clean (100)-oriented TiN surface, C atom (in C4H10N; bonded to N and 3 C) of the adsorbed product of the step SiH2(NHtBu)2 → SiH2(NHtBu)* + NHtBu*, coverage 0.86 per nm² by r2SCAN ΔSCF on r2SCAN+rVV10 geometries (remark: not checked against measurements; the program warned about the relaxation's electronic state; the product may have lower forms) -> initial-state part of the C 1s shift (relative to C bonded to N and 3 C in gaseous SiH2(NHtBu)2, after adding the adsorbate-free surface's work function) -0.02 eV
TaCl₅ adsorbate on F-modified α-cristobalite SiO₂(101) (F: 4.9 nm⁻²), coverage 0.61 per nm², intact by r2SCAN+rVV10 -> deformation energy of the surface 0.04 eV, deformation energy of the adsorbate 0.17 eV, interaction energy of the deformed adsorbate and surface -0.79 eV, nonlocal dispersion term of the adsorption energy -0.39 eV, zero-point energy change on adsorption 0.02 eV, highest harmonic wavenumber of the adsorbate 425 cm-1
gas-phase dissociative ionization e⁻ + Hf(OMe)4(py) → Hf(OMe)3(py)⁺ + OCH3 + 2 e⁻, py: pyridine by ωB97M-V//ωB97X-D3(BJ) (remark: not checked against measurements) -> thermochemical threshold energy at 0 K 8.85 eV
the aqueous equilibrium [HfF3(H2O)5]⁺ + F⁻ ⇌ [HfF4(H2O)4] + H2O by ωB97M-V/SMD//B3LYP-D4 with no outer waters (remark: this method missed its lab check; the method's mean absolute error on like measurements is 9.3 log units; a structure keeps a stray imaginary mode) -> log10 of the binding constant at 25 °C 19.4, standard Gibbs energy of reaction at 25 °C -110.9 kJ/mol
V_O with added H near the a-La₂O₃/a-SiO₂ interface, 3.1 Å into the amorphous La2O3 from interface 1 by HSE06 hybrid DFT (remark: one site in one model; the glass itself may hold the carrier; this method missed its lab check) -> transition level above valence band of amorphous La2O3 (+1/0) 4.14 eV
clean (101̄0)-oriented AlN surface, Co atom (bonded to 7 C, and to Al of the surface) of intact adsorbed CoCp(CO)2, coverage 1.08 per nm² by r2SCAN+rVV10 -> shortest bond length Co-C 1.66 Å, longest bond length Co-C 2.11 Å, bond length Co-Al (to the surface) 2.73 Å, height above the adsorbate-free surface's top heavy atom 2.3 Å
NH₂/NH-terminated β-Si₃N₄(0001) (6.0 and 6.0 nm⁻², respectively), reaction N-SiH(NMe2)2* + NH3 + NH3 → N-SiH(NH2)(NMe2)* + HNMe2 + NH3 (co-reactant's ligand exchange; following N-H* + SiH(NMe2)3 → N-SiH(NMe2)2* + HNMe2; the grafted Si is bonded to one NH of the surface), 1.50 nm² cell by r2SCAN+rVV10 -> highest occupied level of the slab (before the step, relative to vacuum) -4.39 eV, lowest unoccupied level of the slab (before the step, relative to vacuum) -0.66 eV, change in the cell's outward dipole (at the transition state, from the surface before the step) 0.08 e Å
adsorbate-free Rh(111), band of the Mo-F stretch of F bonded to Mo and Rh (the higher in wavenumber of 2 such; one mode per cell) at the reacting site after the step MoF6 → MoF5* + F*, 1.0 nm² cell by r2SCAN+rVV10 (remark: the product may have lower forms) -> mean length of the stretching bonds 1.945 Å, Cartesian force constant between the bond's two atoms (along the bond) 13.2 eV/Å²
p(2×2)-O on Ru(0001) at a quarter monolayer in hcp hollows, band of the umbrella of CH3 bonded to O (one mode per cell) at the reacting site after the step MeOH → OMe* + H* (MeOH dissociates at a bond to H), 1.0 nm² cell by rev-vdW-DF2 (remark: such values missed their lab check in r2SCAN+rVV10; the product may have lower forms) -> harmonic wavenumber 1391 cm-1
w-Al₀.₆₇Sc₀.₃₃N(0001) capacitor (Al(111) electrodes, shorted, V = 0), 8 cation planes thick, ordered alloy with zigzag chains of the rarer cation, fcc Al strained to fit the film, abrupt single-domain model, polarized from bottom to top, with one N vacancy in the outermost layer at the bottom interface, one per 55 Å², neutral cell, planes counted from the interface that the polarization points away from by r2SCAN+rVV10 (remark: not checked against measurements; an electrode reconstructed) -> defect-induced band shift relative to the Fermi level in cation plane 7 0.01 eV, defect-induced band shift relative to the Fermi level in cation plane 8 0.01 eV
a-InGaZnO (In:Ga:Zn = 2:1:2), Zn atom (bonded to 4 O; 3.27 Å from the defect) at interstitial H (charge -1; as a hydroxyl; nearest metals Zn at 2.6 Å, In at 2.6 Å, In at 2.9 Å, In at 2.9 Å and In at 3.0 Å) by r2SCAN meta-GGA (remark: such values missed their lab check; a learned potential made the glass; it may ionize in a larger cell; metals trap two of the electrons, and in HSE06 such forms are almost never as stable as charge +1) -> quadrupole coupling C_Q of ⁶⁷Zn -21.9 MHz, field-gradient asymmetry η 0.49
molybdenum monocarbide [No. 187], silver incorporated on the molybdenum sublattice by optB86b-vdW on r2SCAN geometries (remark: not checked against measurements) -> solution energy (against bulk Ag and bulk Mo) 5.08 eV
cobalt-doped wurtzite ZnO (4.17% of cation sites), stress-free, one quasi-random Zn46Co2O48 cell, single domain by HSE06 hybrid DFT (remark: not checked against measurements) -> elastic constant C11 213 GPa, elastic constant C12 121 GPa, elastic constant C13 105 GPa, elastic constant C33 218 GPa, elastic constant C44 43 GPa
vanadium disilicide [No. 180], cleavage along the (101̄1) plane, C40 structure by r2SCAN meta-GGA (remark: this method missed its lab check; r2SCAN probably overstates the clean faces' magnetism; leaves out plastic flow and lattice trapping) -> Griffith mode-I fracture toughness (lowest over the crack front's directions) 1.28 MPa m^0.5, Griffith mode-I fracture toughness (highest over the crack front's directions) 1.29 MPa m^0.5
N₂_ad → 2 N_ad on Pt(111) by optB88-vdW//rev-vdW-DF2 (remark: the same calculation in rev-vdW-DF2 missed its lab check) -> activation barrier from the adsorbed reactant 3.22 eV, energy of the transition state relative to the gas-phase reactant 2.94 eV
H₃PO₄-facilitated reaction of water with SiH₃-H that breaks the Si–H bond in aqueous solution, 3 further explicit waters, etchant at 1 mol/L, direct path with no adduct by ωB97M-V/SMD//B3LYP-D4 (remark: this method missed its lab check; the change with temperature is unreliable) -> Gibbs energy barrier at 80 °C (largest rise from the reactants or any minimum reached first) 139.0 kJ/mol, log10 of the Eyring rate per bond in s⁻¹ (80 °C, 1 mol/L of etchant) -7.7, Gibbs energy barrier at 160 °C (largest rise from the reactants or any minimum reached first) 151.6 kJ/mol, log10 of the Eyring rate per bond in s⁻¹ (160 °C, 1 mol/L of etchant) -5.3
amorphous In-Ga-Zn oxide (In:Ga:Zn = 3:2:1), O atom (bonded to 3 In and 1 Ga; to 2 In and 1 Ga without the defect; 2.74 Å from the defect) at interstitial H (charge -1; as H on metal; nearest metals Ga at 1.6 Å, Ga at 2.9 Å, In at 3.0 Å, Zn at 3.5 Å and Ga at 3.5 Å) by LAK on r2SCAN geometries (remark: such values missed their lab check; a learned potential made the glass; usually not the lowest form at this charge) -> quadrupole coupling C_Q of ¹⁷O 1.42 MHz
alpha-Ga2O3 [R-3c], interstitial Zn, charge +2, no free-carrier scattering, 1e20 defects/cm³ by r2SCAN + T-matrix and Boltzmann transport (remark: this method missed its lab check on dopants that give free carriers; the defect's scattering is probably a little low) -> mean phonon-defect scattering rate from the force-constant change alone (1.5 THz) 4.4 ns⁻¹, mean phonon-defect scattering rate from the force-constant change alone (2 THz) 16 ns⁻¹, mean phonon-defect scattering rate from the force-constant change alone (3 THz) 130 ns⁻¹, mean phonon-defect scattering rate from the force-constant change alone (4 THz) 150 ns⁻¹, mean phonon-defect scattering rate from the force-constant change alone (6 THz) 120 ns⁻¹, mean phonon-defect scattering rate from the force-constant change alone (8 THz) 210 ns⁻¹
Pca2₁ Hf₀.₇₅Zr₀.₂₅O₂ with 12.5% La on cation sites, compensated by vacancies on 3.12% of O sites, stress-free, one quasi-random Hf21Zr7La4O62 cell, lowest unconstrained path found for polarization reversal in 32 formula units by r2SCAN+rVV10 (remark: not checked against measurements) -> switching barrier 79.9 meV per formula unit
zinc blende Si₀.₅Ge₀.₅ [No. 216], pair made of tin incorporated on the germanium sublattice and a missing silicon atom, an ordered alloy, charge -1, spin 1/2, about Cs symmetry, nucleus: Si with 4 Ge at 2.40 to 2.46 Å, 4.54 Å from the atom with the most spin by r2SCAN on HSE06 geometries (remark: sensitive to the k-mesh; the isotropic part lacks core polarization) -> isotropic ²⁹Si hyperfine coupling a 5.44 MHz, axial ²⁹Si hyperfine coupling b (A∥ = a + 2b) 1.00 MHz
P-4m2 phase of InAlP₂ with carbon substituted for 3.12% of its indium atoms (3.4×10²⁰ dopants per cm³), ordered alloy, periodic array of neutral dopants, at the undoped r2SCAN lattice, site symmetry m, no spin-orbit coupling by TASK on r2SCAN geometries (remark: not checked against measurements; another form is close in energy, and other methods may prefer it; one dopant per cell can't show mixed charge states) -> number of free carriers per dopant in the host's bands 0.00
anatase-type TiO₂ doped with 1 Ti-site V and 1 O-site N per 16 formula units, lowest arrangement found, stress-free, space group Pm by HSE06 on r2SCAN+rVV10 geometries (remark: not checked against measurements) -> calculated band gap 3.3 eV
Pca2₁ Hf₀.₅Zr₀.₅O₂ with 3.12% Sr on cation sites, compensated by vacancies on 1.56% of O sites, (001) film at -1% biaxial strain, one quasi-random Zr16Hf15SrO63 cell, uniform polarization reversal with the polar and spacer layers swapping roles by r2SCAN+rVV10 -> volume per cation site (at the transition state) 33.35 Å³, calculated band gap (at the transition state) 4.3 eV
a shorted capacitor of wurtzite Al0.67Sc0.33N (0001) between Ti-ended TiN(111) electrodes, 8 cation planes thick, ordered alloy with zigzag chains of the rarer cation, rock-salt TiN strained to fit the film, abrupt single-domain model, with 1 N removed and 1 O added for each outermost cation at its top interface, polarized toward the top interface by TASK on r2SCAN+rVV10 geometries (remark: the same calculation in HSE06 missed its lab check; the electrode is strained by up to 5.6%; a band edge is near the Fermi level in r2SCAN+rVV10, so carriers may spill into the film) -> electron barrier (interface that the polarization points away from) 0.68 eV, electron barrier (interface that the polarization points toward) 0.22 eV, hole barrier (interface that the polarization points away from) 3.08 eV, hole barrier (interface that the polarization points toward) 3.54 eV